{"formula": "step HCHO* → CH2* + O* on hfac-precovered Ru(0001) (1.3 hfac/nm²)", "case": "1.59 nm² cell, hfac: hexafluoroacetylacetonate", "xc": "harmonic transition-state theory on r2SCAN+rVV10//rev-vdW-DF2", "remark": "the same calculation in rev-vdW-DF2 missed its lab check on clean surfaces' barriers", "log10 of the rate constant of the forward reaction in s⁻¹ at 200 °C": 4.2, "log10 of the rate constant of the forward reaction in s⁻¹ at 300 °C": 5.8, "log10 of the rate constant of the forward reaction in s⁻¹ at 400 °C": 6.9, "log₁₀(k_−1/s⁻¹), reverse step, per site with θ = 1 for each reacting adsorbate, T = 300 °C": -7.3}